## C₁₆H₁₅ClN₂O₂S (P1̄)
r2SCAN+rVV10 results
hole mass (at 8° from [1−10]): 15 m_e
hole mass (at 9° from [110]): 38 m_e

## C₄H₁₀ClF₂N (P2₁/c)
r2SCAN+rVV10 results
hole mass (at 8° from [10−1]): 9.8 m_e
hole mass (along b): 28 m_e
hole mass (at 29° from the normal to the bc plane): 42 m_e

## Cu₂NaPSe₄ (I4̄2m)
r2SCAN results
hole mass (in the ab plane): 1.1 m_e
hole mass (along c): 0.61 m_e

## LiCo2O4 (P2/m)
r2SCAN+U results
hole mass (at 11° from [10−1]): 1.4 m_e
hole mass (at 8° from [101]): 2.5 m_e
hole mass (along b): 3.5 m_e

## RbFeOsO6 (P312)
r2SCAN+U results
hole mass (in the ab plane): 5.1 m_e

## C₉H₁₀Cl₂N₂ (P1̄)
r2SCAN+rVV10 results
hole mass (at 18° from [01−1]): 2.0 m_e
hole mass (at 20° from c): 2.6 m_e
hole mass (at 3° from the normal to the bc plane): 3.2 m_e

## SrMgSnSe4 (Fdd2)
r2SCAN+rVV10 results
hole mass (along c): 0.78 m_e
hole mass (along b): 1.9 m_e
hole mass (along a): 2.2 m_e

## Y₂Te₃ (P2₁/m)
r2SCAN+rVV10 results
hole mass (at 23° from a): 0.31 m_e
hole mass (at 4° from [101]): 1.0 m_e
hole mass (along b): 1.5 m_e

## Ta₄MnBa₃O₁₅ (P4/mbm)
r2SCAN+U results
hole mass (along c): 3.8 m_e

## Ir₂MnNa₂S₆ (C2/m)
r2SCAN results
hole mass (at 11° from a): 0.60 m_e
hole mass (along b): 1.5 m_e
hole mass (at 11° from the normal to the ab plane): 2.8 m_e

## CoNi₃F₈ (C222)
r2SCAN+U results
hole mass (along c): 31 m_e

## HgCuSCl (Pbam)
r2SCAN+rVV10 results
hole mass (along c): 0.51 m_e
hole mass (along a): 9.6 m_e

## PtCaF₆ (P3̄1c)
r2SCAN results
hole mass (in the ab plane): 20 m_e
hole mass (along c): 3.2 m_e

## VMnCl₆ (P1)
r2SCAN+U+rVV10 results
hole mass (at 6° from [1−1−1]): 3.3 m_e
hole mass (at 16° from [101]): 12 m_e
hole mass (at 12° from [11−1]): 16 m_e

## C₈H₁₂ClN₃O₃S (P2₁)
r2SCAN+rVV10 results
hole mass (along a): 2.5 m_e
hole mass (normal to the ab plane): 10 m_e

## La₆O₈Se (R3̄)
r2SCAN results
hole mass (in the ab plane): 3.9 m_e
hole mass (along c): 2.6 m_e

## KRbSiSe₂S (C2/m)
r2SCAN+rVV10 results
hole mass (along b): 1.9 m_e
hole mass (at 8° from the normal to the ab plane): 3.1 m_e
hole mass (at 8° from a): 13 m_e

## Lu₆SeO₁₂ (R3̄)
r2SCAN results
hole mass (in the ab plane): 2.8 m_e
hole mass (along c): 6.9 m_e

## MgAl2Te3Se (P1)
r2SCAN+rVV10 results
hole mass (at 7° from [011]): 0.61 m_e
hole mass (at 8° from [110]): 1.1 m_e
hole mass (at 17° from [1−11]): 4.8 m_e

## C4HCl2NO2 (P21/c)
r2SCAN+rVV10 results
hole mass (along c): 2.2 m_e
hole mass (along b): 5.5 m_e

## PmH₂Br (P3̄m1)
r2SCAN+rVV10 results
hole mass (in the ab plane): 0.19 m_e

## CaSF (Cmce)
r2SCAN results
hole mass (along b): 0.42 m_e
hole mass (along c): 0.44 m_e

## SrCa2SnH2 (Cmcm)
r2SCAN results
hole mass (along a): 0.19 m_e
hole mass (along b): 1.6 m_e
hole mass (along c): 1.6 m_e

## TaRuCuO₆ (P4₂nm)
r2SCAN results
hole mass (in the ab plane): 1.5 m_e
hole mass (along c): 1.5 m_e